Relaxed structures from a DFT study of As on Ga's site at the Ga core of the perfect 60° dislocation in GaP (F-43m)

They can include metastable forms and reference structures, such as a clean host or a free molecule. Learned potentials proposed many of the starting structures, and made any amorphous part.

Carriers that the clean core traps (288 Ga and 288 P atoms, charge +2), relaxed in r2SCAN:
576
Lattice="18.2202 -18.9769 -0.8794 21.7806 18.9769 0.4988 0 0 15.4207" pbc="T T T"
P 23.85 -0.415 -0.225
P 22.117 -3.563 -0.002
Ga 17.617 -2.761 -0.023
Ga 24.338 -2.758 0.004
P 20.066 -6.719 0.14
Ga 22.286 -5.933 0.122
P 15.461 -3.6 0.06
P 19.851 -16.208 0.192
Ga 15.502 -15.419 0.244
Ga 22.138 -15.409 0.191
P 22.298 -13.037 0.218
Ga 24.571 -12.276 0.236
Ga 17.866 -12.249 0.244
P 17.906 -9.886 0.244
P 24.622 -9.879 0.213
Ga 20.123 -9.088 0.201
P 26.88 -6.65 0.189
Ga 15.636 -5.95 0.196
P 29.165 -3.296 0.176
P 10.665 -0.663 0.239
P 15.651 -13.059 0.302
Ga 26.877 -9.074 0.253
Ga 29.133 -5.76 0.254
Ga 13.528 -9.122 0.354
P 13.47 -6.793 0.353
Ga 11.187 -2.929 0.369
P 11.33 -9.897 0.482
Ga 31.621 -2.636 0.47
Ga 9.108 -6.131 0.586
P 38.892 -0.419 0.636
P 6.885 -6.784 0.694
P 9.096 -3.843 0.712
P 32.246 -0.313 0.706
Ga 34.558 0.423 0.666
Ga 4.983 -2.746 0.846
P 35.06 2.757 0.805
Ga 33.121 6.767 0.923
P 5.516 -0.426 1.035
Ga 7.856 0.309 1.047
Ga 1.17 0.423 1.01
Ga 30.907 3.81 0.965
P 30.896 6.105 1.024
P 8.486 2.634 1.109
P 28.749 3.004 1.122
Ga 28.669 9.878 1.124
Ga 10.909 3.327 1.235
P 10.88 5.778 1.214
Ga 26.5 6.806 1.199
P 13.133 9.086 1.234
P 26.463 9.131 1.218
P 24.338 5.949 1.31
Ga 13.126 6.662 1.284
P 19.875 9.079 1.332
Ga 15.389 9.877 1.305
Ga 22.091 9.885 1.308
P 22.148 12.247 1.337
P 15.452 12.269 1.31
Ga 24.363 13.066 1.298
P 15.623 2.732 1.414
Ga 17.84 3.546 1.442
Ga 24.467 3.598 1.369
P 17.695 5.916 1.362
Ga 19.913 6.713 1.359
Ga 17.723 13.035 1.352
P 17.919 15.404 1.414
P 24.537 15.423 1.379
Ga 20.204 16.214 1.42
P 13.862 -0.501 1.499
P 22.316 2.751 1.456
Ga 16.017 0.378 1.594
P 20.525 -0.42 1.678
P 27.161 -0.34 1.704
Ga 22.698 0.404 1.664
P 18.752 -3.568 1.927
Ga 20.945 -2.768 1.896
P 25.572 -3.513 1.975
Ga 14.345 -2.799 1.968
Ga 27.829 -2.658 2.031
Ga 29.071 0.869 1.968
Ga 18.783 -15.405 2.126
Ga 21.193 -12.244 2.145
P 21.243 -9.872 2.132
Ga 23.484 -9.089 2.13
P 16.744 -6.738 2.125
P 23.447 -6.706 2.066
Ga 18.937 -5.931 2.059
Ga 25.686 -5.898 2.093
P 16.538 -16.232 2.161
P 18.952 -13.04 2.165
Ga 14.599 -12.242 2.242
P 27.997 -9.916 2.199
Ga 16.81 -9.093 2.175
P 30.267 -6.616 2.212
P 14.615 -9.901 2.269
Ga 12.375 -6.034 2.294
P 12.253 -3.715 2.279
Ga 10.229 -9.161 2.431
Ga 32.556 -5.887 2.353
P 32.715 -3.498 2.405
P 10.203 -6.855 2.489
Ga 35.062 -2.754 2.466
Ga 5.845 -5.968 2.644
P 35.572 -0.417 2.583
Ga 37.858 0.402 2.571
Ga 8.143 -2.966 2.675
Ga 31.363 0.689 2.678
P 5.934 -3.631 2.751
Ga 34.1 3.642 2.751
P 34.176 5.97 2.831
P 2.205 -0.397 2.933
P 31.899 2.962 2.863
P 8.754 -0.701 3
Ga 4.493 0.417 2.961
P 5.008 2.754 2.997
Ga 7.359 3.48 3.03
Ga 29.805 6.835 2.974
P 29.774 9.143 3.03
Ga 27.653 3.762 3.07
P 7.464 5.875 3.051
P 27.609 6.072 3.111
Ga 9.749 6.63 3.121
Ga 12.008 9.926 3.142
P 12.172 2.621 3.202
P 14.304 5.891 3.234
Ga 23.231 6.737 3.241
P 16.52 9.081 3.241
P 23.186 9.092 3.228
Ga 25.379 9.91 3.16
P 25.415 12.252 3.21
Ga 12.631 0.263 3.321
P 25.573 2.802 3.303
Ga 14.411 3.504 3.302
P 21.039 5.921 3.291
Ga 16.543 6.699 3.276
Ga 18.76 9.868 3.259
P 18.826 12.24 3.277
Ga 21.066 13.043 3.273
P 21.263 15.407 3.34
Ga 23.509 16.241 3.32
P 19.002 2.75 3.394
Ga 21.191 3.56 3.37
P 17.191 -0.421 3.566
P 23.849 -0.415 3.631
Ga 19.371 0.397 3.568
Ga 25.983 0.477 3.586
Ga 17.617 -2.761 3.832
P 15.461 -3.6 3.915
P 22.117 -3.563 3.853
Ga 24.338 -2.758 3.859
P 19.851 -16.209 4.047
Ga 22.138 -15.409 4.046
P 20.066 -6.719 3.995
P 26.88 -6.65 4.044
Ga 22.286 -5.933 3.977
P 29.166 -3.295 4.031
Ga 15.502 -15.419 4.099
P 22.298 -13.037 4.073
Ga 24.571 -12.276 4.091
Ga 17.866 -12.249 4.099
P 17.906 -9.886 4.099
P 24.622 -9.879 4.068
Ga 20.123 -9.088 4.056
Ga 26.877 -9.074 4.108
Ga 15.636 -5.95 4.051
Ga 29.134 -5.76 4.109
P 10.665 -0.664 4.092
P 15.651 -13.059 4.158
Ga 13.528 -9.122 4.21
P 13.47 -6.793 4.208
Ga 11.187 -2.93 4.224
P 11.33 -9.897 4.337
Ga 31.622 -2.637 4.325
Ga 9.108 -6.132 4.441
P 6.885 -6.784 4.549
P 38.891 -0.419 4.491
Ga 34.56 0.423 4.521
P 9.096 -3.843 4.567
P 32.25 -0.315 4.562
Ga 4.983 -2.746 4.701
P 35.061 2.757 4.66
Ga 30.907 3.81 4.82
Ga 33.121 6.767 4.778
P 5.516 -0.426 4.89
Ga 7.856 0.309 4.903
Ga 1.169 0.423 4.865
P 30.896 6.106 4.879
P 8.486 2.635 4.964
P 28.749 3.004 4.976
Ga 28.669 9.878 4.979
Ga 10.909 3.327 5.09
P 10.88 5.779 5.069
Ga 13.126 6.662 5.139
Ga 26.5 6.805 5.055
P 13.133 9.086 5.089
P 26.463 9.131 5.073
Ga 24.467 3.598 5.224
P 17.695 5.916 5.217
P 24.338 5.949 5.165
Ga 19.913 6.713 5.214
P 19.875 9.079 5.187
Ga 15.389 9.877 5.16
Ga 22.091 9.885 5.163
P 22.148 12.247 5.192
P 15.452 12.269 5.166
Ga 17.723 13.035 5.207
Ga 24.363 13.066 5.153
P 24.537 15.423 5.234
P 15.623 2.732 5.269
P 22.316 2.751 5.312
Ga 17.84 3.546 5.298
P 17.919 15.404 5.269
Ga 20.203 16.214 5.276
P 13.862 -0.501 5.354
Ga 16.017 0.378 5.449
P 20.525 -0.42 5.534
Ga 22.698 0.404 5.519
P 27.161 -0.341 5.559
P 18.752 -3.568 5.782
P 25.572 -3.513 5.83
Ga 14.345 -2.799 5.823
Ga 20.945 -2.768 5.751
Ga 29.073 0.867 5.816
P 23.447 -6.706 5.921
Ga 18.937 -5.931 5.914
Ga 25.686 -5.898 5.948
Ga 27.829 -2.658 5.886
P 16.538 -16.232 6.016
Ga 18.783 -15.405 5.981
P 18.952 -13.04 6.021
Ga 21.193 -12.244 6.001
P 21.243 -9.872 5.987
Ga 16.81 -9.093 6.03
Ga 23.484 -9.089 5.985
P 16.744 -6.738 5.98
Ga 14.599 -12.242 6.097
P 14.615 -9.901 6.124
P 27.997 -9.915 6.054
P 30.267 -6.616 6.067
Ga 12.375 -6.034 6.15
P 12.253 -3.715 6.134
Ga 32.556 -5.887 6.208
Ga 10.229 -9.161 6.286
P 10.203 -6.855 6.344
P 32.715 -3.498 6.26
Ga 35.061 -2.754 6.321
P 35.572 -0.417 6.439
Ga 37.858 0.402 6.427
Ga 5.845 -5.968 6.499
Ga 8.142 -2.966 6.53
Ga 31.362 0.689 6.53
P 5.933 -3.631 6.606
Ga 34.1 3.642 6.606
P 31.899 2.962 6.718
P 34.176 5.97 6.686
P 2.205 -0.397 6.788
Ga 4.493 0.417 6.816
Ga 29.805 6.835 6.829
P 8.754 -0.701 6.856
P 5.008 2.754 6.852
Ga 7.359 3.48 6.885
Ga 27.653 3.76 6.925
P 7.464 5.875 6.906
P 29.774 9.143 6.886
P 27.609 6.071 6.966
Ga 9.749 6.63 6.976
Ga 12.009 9.925 6.997
Ga 25.379 9.91 7.016
P 12.172 2.622 7.057
P 14.304 5.891 7.089
P 21.039 5.922 7.146
Ga 16.543 6.699 7.131
Ga 23.23 6.737 7.096
P 16.52 9.081 7.096
P 23.186 9.092 7.083
Ga 18.76 9.868 7.115
P 18.826 12.24 7.133
P 25.415 12.252 7.065
Ga 21.066 13.043 7.128
Ga 12.631 0.263 7.176
P 19.002 2.75 7.249
P 25.573 2.802 7.158
Ga 14.411 3.504 7.157
Ga 21.191 3.56 7.225
P 21.263 15.407 7.195
Ga 23.509 16.241 7.175
P 17.191 -0.421 7.421
Ga 19.371 0.397 7.424
Ga 25.984 0.477 7.442
P 23.85 -0.415 7.486
P 22.117 -3.563 7.708
Ga 17.617 -2.761 7.687
Ga 24.338 -2.758 7.714
Ga 22.286 -5.933 7.833
P 15.461 -3.6 7.771
P 19.851 -16.209 7.902
Ga 22.138 -15.409 7.901
P 22.298 -13.037 7.928
Ga 24.571 -12.276 7.946
P 24.622 -9.879 7.923
Ga 20.123 -9.088 7.911
P 20.066 -6.719 7.851
P 26.88 -6.65 7.9
Ga 15.636 -5.95 7.906
P 29.166 -3.296 7.886
P 10.665 -0.664 7.947
Ga 15.502 -15.419 7.955
P 15.651 -13.059 8.013
Ga 17.866 -12.249 7.954
P 17.906 -9.886 7.954
Ga 26.877 -9.074 7.963
Ga 29.133 -5.76 7.965
Ga 13.528 -9.122 8.065
P 13.47 -6.793 8.063
Ga 11.186 -2.93 8.08
P 11.33 -9.897 8.193
Ga 31.621 -2.637 8.181
Ga 9.108 -6.132 8.297
P 38.892 -0.419 8.346
P 6.885 -6.784 8.404
P 9.096 -3.843 8.422
P 32.245 -0.313 8.418
Ga 34.558 0.423 8.377
P 35.06 2.757 8.516
Ga 4.982 -2.746 8.556
Ga 33.121 6.767 8.633
P 5.516 -0.426 8.746
Ga 1.17 0.423 8.72
Ga 30.907 3.81 8.675
P 30.896 6.105 8.734
Ga 7.856 0.309 8.758
P 8.486 2.635 8.819
P 28.75 3.003 8.832
Ga 28.669 9.878 8.834
Ga 10.909 3.327 8.946
P 10.88 5.778 8.925
Ga 26.5 6.806 8.91
P 13.133 9.086 8.944
P 26.463 9.131 8.928
P 24.338 5.949 9.02
Ga 13.126 6.662 8.995
P 19.875 9.079 9.042
Ga 15.389 9.877 9.015
Ga 22.091 9.885 9.018
P 22.148 12.247 9.047
P 15.452 12.269 9.021
Ga 24.363 13.066 9.008
P 15.623 2.732 9.124
Ga 24.467 3.598 9.08
P 17.695 5.916 9.072
Ga 19.913 6.713 9.069
Ga 17.723 13.035 9.062
P 17.919 15.404 9.124
P 24.537 15.423 9.089
Ga 20.204 16.214 9.131
P 13.862 -0.501 9.209
P 22.315 2.751 9.167
Ga 17.84 3.546 9.153
Ga 16.017 0.378 9.304
P 20.525 -0.42 9.389
P 27.161 -0.341 9.414
Ga 22.698 0.404 9.374
P 18.752 -3.568 9.637
Ga 20.945 -2.768 9.606
P 25.572 -3.513 9.685
Ga 14.345 -2.799 9.678
Ga 27.829 -2.658 9.742
Ga 29.071 0.868 9.68
Ga 18.784 -15.405 9.836
P 21.243 -9.872 9.842
Ga 23.484 -9.089 9.84
P 16.744 -6.738 9.835
P 23.447 -6.706 9.776
Ga 18.937 -5.93 9.769
Ga 25.686 -5.898 9.803
P 16.539 -16.232 9.871
P 18.952 -13.04 9.876
Ga 21.193 -12.244 9.856
P 27.997 -9.916 9.91
Ga 16.81 -9.093 9.885
P 30.267 -6.616 9.922
Ga 14.599 -12.242 9.953
P 14.615 -9.901 9.98
Ga 12.375 -6.034 10.005
P 12.253 -3.715 9.989
Ga 10.229 -9.161 10.141
Ga 32.556 -5.887 10.063
P 32.715 -3.498 10.115
P 10.203 -6.855 10.199
Ga 35.062 -2.754 10.176
P 35.573 -0.417 10.293
Ga 37.859 0.402 10.281
Ga 5.845 -5.968 10.354
Ga 8.142 -2.966 10.386
Ga 31.363 0.69 10.389
P 5.934 -3.63 10.461
Ga 34.1 3.642 10.461
P 34.176 5.97 10.542
P 2.205 -0.397 10.643
P 31.899 2.962 10.574
P 8.754 -0.701 10.711
Ga 4.493 0.417 10.671
P 5.008 2.754 10.707
Ga 7.359 3.48 10.741
Ga 29.805 6.835 10.684
P 29.774 9.143 10.741
Ga 27.653 3.762 10.779
P 7.464 5.875 10.761
P 27.609 6.072 10.821
Ga 9.749 6.63 10.832
P 12.172 2.621 10.912
P 14.304 5.891 10.944
P 23.186 9.092 10.939
Ga 12.009 9.925 10.852
Ga 25.379 9.91 10.871
P 25.415 12.252 10.921
Ga 12.631 0.263 11.031
P 25.573 2.802 11.013
Ga 14.411 3.504 11.012
P 21.039 5.922 11.001
Ga 16.543 6.699 10.987
Ga 23.23 6.737 10.952
P 16.52 9.081 10.951
Ga 18.76 9.868 10.97
P 18.826 12.24 10.988
Ga 21.066 13.043 10.984
P 21.263 15.407 11.05
Ga 23.509 16.241 11.03
P 19.002 2.75 11.104
Ga 21.191 3.56 11.08
P 17.191 -0.421 11.277
P 23.849 -0.415 11.341
Ga 19.371 0.397 11.279
Ga 25.983 0.477 11.296
Ga 17.617 -2.761 11.543
P 15.461 -3.6 11.626
P 22.117 -3.563 11.563
Ga 24.338 -2.758 11.57
P 20.066 -6.719 11.706
Ga 22.286 -5.933 11.688
P 29.166 -3.295 11.741
P 19.851 -16.208 11.757
Ga 15.502 -15.419 11.81
Ga 22.138 -15.409 11.756
P 22.298 -13.037 11.784
Ga 24.571 -12.276 11.801
Ga 17.866 -12.249 11.809
P 17.906 -9.886 11.809
P 24.622 -9.879 11.778
Ga 20.123 -9.088 11.767
Ga 26.877 -9.074 11.819
P 26.88 -6.65 11.755
Ga 15.636 -5.95 11.762
Ga 29.134 -5.76 11.82
P 10.665 -0.663 11.804
P 15.651 -13.059 11.868
Ga 13.528 -9.122 11.92
P 13.47 -6.793 11.918
Ga 11.186 -2.929 11.935
P 11.33 -9.897 12.048
Ga 31.623 -2.637 12.035
Ga 9.108 -6.131 12.152
P 38.891 -0.419 12.202
Ga 34.561 0.423 12.231
P 6.885 -6.784 12.259
P 9.096 -3.843 12.277
P 32.251 -0.315 12.272
Ga 4.983 -2.746 12.411
P 35.061 2.757 12.371
Ga 30.907 3.81 12.53
Ga 33.121 6.767 12.489
P 5.516 -0.426 12.601
Ga 7.856 0.309 12.613
Ga 1.169 0.423 12.576
P 30.896 6.106 12.59
P 8.486 2.635 12.675
P 28.749 3.004 12.686
Ga 28.669 9.878 12.689
Ga 10.909 3.327 12.801
P 10.88 5.778 12.78
Ga 13.126 6.662 12.85
Ga 26.5 6.805 12.765
P 13.133 9.086 12.8
P 26.463 9.131 12.783
Ga 24.467 3.598 12.935
P 17.695 5.916 12.927
P 24.338 5.949 12.876
Ga 19.913 6.713 12.924
P 19.875 9.079 12.898
Ga 15.389 9.877 12.87
Ga 22.091 9.885 12.873
P 22.148 12.247 12.903
P 15.452 12.269 12.876
Ga 17.723 13.035 12.918
Ga 24.363 13.066 12.863
P 24.537 15.423 12.945
P 15.623 2.732 12.979
P 22.316 2.751 13.022
Ga 17.84 3.546 13.008
P 17.919 15.404 12.979
Ga 20.204 16.214 12.986
P 13.862 -0.501 13.064
P 20.525 -0.42 13.244
Ga 16.017 0.378 13.159
Ga 22.698 0.404 13.23
P 27.161 -0.341 13.268
P 18.752 -3.568 13.493
P 25.572 -3.513 13.541
Ga 14.345 -2.799 13.533
Ga 20.945 -2.768 13.461
Ga 29.074 0.865 13.522
P 23.447 -6.706 13.632
Ga 18.937 -5.93 13.624
Ga 27.829 -2.658 13.596
P 16.539 -16.232 13.726
Ga 18.784 -15.405 13.691
P 18.952 -13.04 13.731
Ga 21.193 -12.244 13.711
P 21.243 -9.872 13.697
Ga 16.81 -9.093 13.74
Ga 23.484 -9.089 13.695
P 16.744 -6.738 13.691
Ga 25.686 -5.898 13.658
Ga 14.599 -12.242 13.808
P 14.615 -9.901 13.835
P 27.997 -9.916 13.765
P 30.267 -6.616 13.778
P 12.253 -3.715 13.844
Ga 12.375 -6.034 13.86
Ga 32.556 -5.887 13.918
Ga 10.229 -9.161 13.997
P 32.715 -3.498 13.971
Ga 35.062 -2.754 14.032
P 10.203 -6.855 14.055
P 35.573 -0.417 14.149
Ga 37.858 0.402 14.137
Ga 5.845 -5.968 14.209
Ga 8.143 -2.966 14.241
Ga 31.363 0.688 14.239
P 5.934 -3.63 14.317
Ga 34.1 3.642 14.316
P 31.898 2.962 14.429
P 34.175 5.97 14.397
P 2.205 -0.397 14.498
Ga 4.493 0.417 14.526
Ga 29.805 6.835 14.539
P 8.755 -0.701 14.566
P 5.008 2.754 14.562
Ga 7.359 3.48 14.596
Ga 27.653 3.76 14.636
P 7.464 5.875 14.616
P 29.774 9.143 14.596
P 27.609 6.071 14.676
Ga 9.749 6.63 14.687
Ga 12.008 9.925 14.707
Ga 25.379 9.91 14.726
P 12.172 2.621 14.767
P 14.304 5.891 14.8
Ga 16.543 6.699 14.842
Ga 23.23 6.737 14.807
P 16.52 9.081 14.807
P 23.186 9.092 14.794
Ga 18.76 9.868 14.825
P 18.826 12.24 14.843
P 25.415 12.252 14.776
Ga 21.066 13.043 14.839
Ga 12.631 0.263 14.886
P 25.573 2.802 14.868
Ga 14.411 3.504 14.867
Ga 21.191 3.56 14.935
P 21.039 5.922 14.856
P 21.263 15.407 14.905
Ga 23.509 16.241 14.885
P 19.002 2.75 14.959
P 17.191 -0.421 15.132
Ga 19.371 0.397 15.134
Ga 25.984 0.477 15.152
